At the DFT-r2SCAN level, NbAl3 [I4/mmm] (D022 structure, under a constant hydrostatic tension of 2 GPa, in tension along [100], other stresses relaxed, stress and strain counted from the hydrostatic state) shows a transverse strain (along [010], at 1% tensile strain) of -0.3 %, a transverse strain (along [010], at 2.5% tensile strain) of -0.8 %, a transverse strain (along [010], at 5% tensile strain) of -1.6 %, a transverse strain (along [010], at 7.5% tensile strain) of -2.3 %, a transverse strain (along [010], at 10% tensile strain) of -3.1 % and a transverse strain (along [010], at 12.5% tensile strain) of -3.9 %.
At the DFT-r2SCAN level, an ordered alloy with Ni substituting for 1 of 16 W atoms in W [No. 229] (neutral W15Ni cell of symmetry Pm-3m, in tension along [100], other stresses relaxed) shows a transverse strain (perpendicular to the load and to [010], at 1% tensile strain) of -0.3 %, a transverse strain (perpendicular to the load and to [010], at 2.5% tensile strain) of -0.7 %, a transverse strain (perpendicular to the load and to [010], at 5% tensile strain) of -1.5 %, a transverse strain (perpendicular to the load and to [010], at 7.5% tensile strain) of -2.2 %, a transverse strain (perpendicular to the load and to [010], at 10% tensile strain) of -3.0 % and a transverse strain (perpendicular to the load and to [010], at 12.5% tensile strain) of -3.9 %.